[r2SCAN] amorphous GaZnO_x (Ga/Zn = 5/1), Ga atom (bonded to 4 O; 3.96 Å from the defect) at an O vacancy (charge 0; the missing O was bonded to 3 Ga; nearest metals Ga at 1.4 Å, Ga at 1.6 Å, Ga at 2.0 Å, Ga at 2.8 Å and Zn at 3.1 Å) (remark: such values missed their lab check; a learned potential made the glass): ⁷¹Ga quadrupolar coupling constant C_Q = 17.5 MHz, electric field gradient asymmetry parameter = 0.25
[r2SCAN] amorphous InZnO_x (In/Zn = 1/2), O atom (bonded to 1 In and 3 Zn; 3.15 Å from the defect) at an O vacancy (charge 0; the missing O was bonded to 2 In and 1 Zn; nearest metals Zn at 1.6 Å, In at 1.7 Å, In at 1.8 Å, In at 3.3 Å and Zn at 3.6 Å) (remark: not checked against measurements; a learned potential made the glass; with the core hole its sign may differ): initial-state contribution to the O 1s binding energy shift from the average over O atoms in the defect-free film = 0.23 eV, O 1s binding energy shift without final-state effects, relative to the same atom in the absence of the defect = -0.05 eV
[RPBE on r2SCAN geometries] an extra Be atom in amorphous Ru37Ta37N26, relaxed from the largest voids, mean over sites (remark: not checked against measurements; a learned potential made the glass): solution energy referenced to bulk Be = -0.25 eV
[DD-r2SCAN + one-dimensional multiphonon theory with HSE06 coupling] alpha-gallium(III) nitride, As_N–V_N, total magnetization (μB): 0 for q = +1, 1 for q = 0, metastable minimum for q = +1 (remark: from an extrapolated curve; such values missed their lab check badly, and real capture can be far faster): electron capture cross section by direct multiphonon emission at 300 K for the defect in charge state +1 = 2.6e-14 cm²
[ωB97X-D3(BJ)] gas-phase oxidative addition Rh(C2H4)(acac) + H2S → RhH(C2H4)(acac)(SH), acac: acetylacetonate: S···H distance for the cleaved bond in the product = 2.68 Å, Mayer bond order (MBO) of the cleaved S–H bond in the product = 0.04, distance between the newly bonded Rh and S atoms in the product = 2.26 Å, Mayer bond order between the newly bonded Rh and S atoms in the product = 1.06, distance between the newly bonded Rh and H atoms in the product = 1.49 Å, Mayer bond order between the newly bonded Rh and H atoms in the product = 0.92
[HSE06] 3C-carborundum, migration of the sulfur interstitial, path: the lowest for long-range travel, charge +2 (remark: not checked against measurements): migration barrier = 2.49 eV, pressure derivative of the migration barrier, dE_m/dP = -2.9 Å^3, dE_m/dε for in-plane biaxial strain, (001) plane (ε > 0 in tension, min. over orientations) = -73 meV/%, rate of change of the diffusion barrier with equibiaxial tensile strain in the (001) plane, highest value over orientations = 164 meV/%, minimum strain derivative of the migration barrier over orientations, uniaxial stress along [110] (tensile strain positive) = -98 meV/%, max. dE_m/dε over orientations (uniaxial stress ∥ [110], tensile ε > 0) = 100 meV/%
[RPBE at r2SCAN's lattice] zinc-blende GaAs (F-43m), Cu on Ga's site next to Si on Ga's site, charge -1, Cs symmetry, local vibrational mode: the 2nd highest of 3: harmonic vibrational frequency (64-site supercell, single k-point) = 364 cm⁻¹
[HSE06 + transition-state theory with r2SCAN prefactors] interstitial O2 in amorphous In-Ga-O (In:Ga = 1:5), average over sites adjacent to voids (remark: a learned potential made the glass; not checked against measurements; only 4 of 8 sites gave a value; it may sooner change its charge at most sites; a lower hop is often missed; one hop doesn't show how mobile it is): log10 of the lowest-barrier hop rate per second for O2 migration, charge 0, at 100 °C = -15.5, log10 of the lowest-barrier hop rate per second for O2 migration, charge 0, at 250 °C = -7.5, log10 of the lowest-barrier hop rate per second for O2 migration, charge 0, at 400 °C = -3.1
[optB86b-vdW on r2SCAN geometries] titanium monocarbide (Fm-3m), Fe in solid solution, chemical potentials bounded by the elemental phases or spontaneous vacancy formation, competing compounds not considered (remark: not checked against measurements): equilibrium activation energy for diffusion by the interstitial mechanism, relative to its most stable site (Ti-rich limit) = 4.02 eV, equilibrium activation energy for diffusion by the interstitial mechanism, relative to its most stable site (C-rich limit) = 4.88 eV
[HISS] one N atom replacing one O atom in amorphous Ga-Zn oxide (Ga:Zn atomic ratio 1:2), parent site O, CN = 3: Ga (1.77 Å), Zn (1.90 Å), Zn (1.96 Å) (remark: a learned potential made the glass; not checked against measurements, and a related check on crystals missed; a single hole may be bound too weakly; one site in one model): correlation energy U = 0.53 eV
[r2SCAN with HSE06 band edges] c-boron monoarsenide, Nb_B center, growth conditions chosen to minimise the dopant's formation energy, chemical potentials of -1.86 eV (Nb) and -0.24 eV (B) referenced to the elements (remark: the defect may not keep this charge in a larger cell; not checked against measurements): formation energy at the VBM for charge state -3 = 12.02 eV
[HSE06 ΔSCF on r2SCAN+rVV10 geometries] hydroxylated m-HfO2(-111) surface with terminal OH, bridging OH and H2O coverages of 2.3, 2.3 and 2.3 nm⁻², O atom (bonded to Ru; one of 2 alike) of intact adsorbed RuO4, surface coverage 0.76 nm⁻² (remark: not checked against measurements; a bond of the surface opens; less sure, as electrons probably drifted into a level that the hole pulls down): EB(O 1s) − EB(O 1s, O bonded to Ru in RuO4 gas) = -3.14 eV